Computed values

## a Ga vacancy with added 2 H near the interface of Si3N4 on the polar faces of Al0.25Ga0.75N, 3.2 Å into the Al0.25Ga0.75N from interface 1, the metal face, (0001), of Al0.25Ga0.75N against Si3N4
HISS results
remark: one site in one model; not checked against measurements
total energy gain from adding 2 free H atoms, charge state 0 throughout: 9.73 eV
total energy gain from adding 2 free H atoms, charge state -1 throughout: 9.81 eV
energy released on binding 2 free H atoms, E_F at mid-gap of Al₀.₂₅Ga₀.₇₅N: 9.81 eV
binding energy vs. 2 free H atoms (bound if > 0), Fermi energy at the conduction-band minimum of Al₀.₂₅Ga₀.₇₅N: 5.91 eV

## dicobalt hexacarbonyl tert-butylacetylene adsorbed on bare Ta(110), coverage 0.81 per nm², intact
vdW-DF2 results
remark: the same calculation in r2SCAN+rVV10 missed its lab check; partly dissociated, with a bond stretched by over 18%; at best metastable, as a reacted form is lower in r2SCAN+rVV10
binding energy to the surface (negative if bound): -6.64 eV

## gaseous MoO, name: molybdenum monoxide
binary-encounter-Bethe (BEB) theory on G0W0 levels//ωB97X-D3(BJ) results
remark: not checked against measurements
k_ion (Maxwellian electrons, k_BT = 2 eV): 7e-16 m³/s
k_ion (Maxwellian electrons, k_BT = 3 eV): 3.8e-15 m³/s
k_ion (Maxwellian electrons, k_BT = 5 eV): 1.8e-14 m³/s
k_ion (Maxwellian electrons, k_BT = 10 eV): 6.9e-14 m³/s

## zinc-blende cadmium(II) telluride (#216), W-on-Cd substitution (W_{Cd}), in its lowest form at each charge
HSE06 hybrid DFT results
remark: not checked against measurements
relaxation volume for q = +1, E_F at the VBM: -3.0 Å3
defect relaxation volume in charge state +1 at E_F = E_CBM: 10.8 Å3
rate of change of the formation energy with equibiaxial tensile strain in (001), charge +1, Fermi level at the top of the valence band: 5 meV/%
dE_f/dε for uniaxial stress ∥ [110] (ε > 0 in tension, q = +1, E_F = E_VBM, min. over orientations): -9 meV/%
formation energy change per unit tensile strain under [110] uniaxial stress, highest value over orientations, q = +1, E_F at the valence band maximum: 14 meV/%

## otherwise uncovered (101̄0) surface of AlN, reaction Ga(CH3)3(g) + NH2* → NH(Ga(CH3)2)* + CH4(g) (exchange with a surface group; the two bonds swap partners) at a surface Al atom, a neighbouring N bears H, 1.23 nm² cell
transition-state theory on RPBE//r2SCAN+rVV10 results
remark: not checked against measurements; other bonds change too; the reference surface relaxed to a lower form; the surface rearranged as it relaxed
log10 of the reaction rate per free site in s⁻¹ from the gas at 1 Torr and 1100 °C: -1.5
log10 of the reaction rate per free site in s⁻¹ from the gas at 1 Torr and 1350 °C: -1.3
log10 of the reaction rate per free site in s⁻¹ from the gas at 1 Torr and 1600 °C: -1.1

## the fcc Ag(111) / bcc W(110) junction, listed from the bottom up, matched at 14:15 surface cells, strained by up to 1.6%, close-packed rows parallel
r2SCAN meta-GGA results
remark: an idealized interface
net sheet charge density of the lower Ag (Bader partitioning): -1.8 e/nm²
net charge per unit area of the top W from Bader analysis: 1.8 e/nm²

## am-Al₂O₃ with a surface OH concentration of 7.2 per nm², C atom (in a molecule with no bond to the surface; bonded to 3 H and C; one of 3 alike) of intact adsorbed (2,4-dimethylpentadienyl)(ethylcyclopentadienyl)ruthenium, coverage 0.90 per nm²
r2SCAN+rVV10 results
remark: one small patch, and a learned potential made the glass; the surface is metastable, as it has a lower form
interatomic distance between bonded C and H atoms: 1.09 Å
carbon–carbon bond length: 1.53 Å
height h above the top non-H atom of the adsorbate-free slab: 0.7 Å

## the reaction SiCl3CH3* → CH3* + SiCl3* on Ni/Si-terminated NiSi(010) (axes b < a < c)
harmonic transition-state theory on optB88-vdW//rev-vdW-DF2 results
remark: the same calculation in rev-vdW-DF2 missed its lab check on barriers; a lower path, on which other bonds change too, may exist; only an estimate, as no saddle converged
log10(k_f/s⁻¹) at 200 °C: -5.2
log10(k_f/s⁻¹) at 300 °C: -2.1
log10(k_f/s⁻¹) at 400 °C: 0.0
log10 of the reverse rate constant in s⁻¹ at 300 °C, per site at unit coverages: -8.9
reactive sticking coefficient at 300 °C (log10): -13.9

## Pd₂Al₃ (#164), O at a vacancy of Pd near Pd on Al's site, replacing one 2d Al atom
r2SCAN meta-GGA results
remark: not checked against measurements
formation energy relative to that of interstitial O next to a vacancy of Al, vacancy on the 2d Al site: -0.56 eV

## XeF₂/bixbyite-Y₂O₃(111) (clean surface), coverage 0.52 per nm², reacted: split into Xe (on Y) and 2 × F (on Y), 2 Xe-F bonds opened
r2SCAN+rVV10 results
remark: not checked against measurements; other products may be lower
ΔE_ads, reactive, from the gas phase (exothermic < 0): -4.45 eV

## nickel monoaluminide (#221), atomic chlorine adsorbed on the (110) surface, unreconstructed, with the step along [1-11], on the vicinal (5 4 -1) surface with terraces 10.5 Å wide, one Cl per 9.9 Å of step, with Cl at the step, bonded to 1 Al of the step's edge and 1 Ni of the step's edge
DFT (PBEsol) results
remark: converged only to about 0.04 eV
ΔΦ vs. clean surface, minimum of 2 distinct values: 0.10 eV
work function shift with respect to the clean surface, the higher of 2 distinct values: 0.14 eV

## titanium disilicide (#70), P bound to the Ti vacancy
r2SCAN meta-GGA results
remark: not checked against measurements; the lowest interstitial has a host atom off its site, which may take a high barrier to reach; in the undisturbed crystal it would dissolve less, bind to vacancies more strongly and perhaps move faster
log10 of the vacancy concentration per host atom required to trap 50% of the P at 100 °C: -26.2
log10 of the vacancy concentration per host atom required to trap 50% of the P at 400 °C: -14.6
log10 of the vacancy concentration per host atom required to trap 50% of the P at 800 °C: -9.2

## wurtzite beryllium monoxide, defect pair of an O monovacancy and the H interstitial (V_{O}–Hᵢ), charge -1, Cs symmetry, local vibrational mode: the 3rd highest of 3
r2SCAN meta-GGA results
wave number within the harmonic approximation: 1497 cm-1
wavenumber ν̃ in the harmonic approximation for ²H on the defect's H site: 1113 cm-1

## SiH3SiH2 adsorbed on Si-terminated Mo3Si(110) precovered with 5.9 I per nm², 1.35 nm² cell
rev-vdW-DF2 results
net Bader charge of the adsorbate: -0.19 e
adsorption-induced work function change: 0.07 eV
highest harmonic vibrational frequency of the adsorbate: 2188 cm-1

## (1̄11) facet of monoclinic HfO₂ hydroxylated to 2.3 terminal and 2.3 bridging OH sites per nm², band of the antisymmetric C-H stretch of CH3 bonded to S (2 modes per cell) at the reacting site after the step OH* + MeSO3H → O3SMe* + H2O, 1.3 nm² cell
DFT (PBEsol) results
remark: such values missed their lab check in r2SCAN+rVV10; the product may have lower forms
harmonic freq. (intensity-weighted avg.): 3092 cm-1

## CH₃CH(CH₂)CH₃* → CH₃C(CH₂)CH₃* + H* on θ-CuAl₂(101) (Al/Cu-terminated)
r2SCAN+rVV10//rev-vdW-DF2 results
remark: the same calculation in rev-vdW-DF2 missed its lab check
reaction barrier measured from the adsorbed reactant: 1.12 eV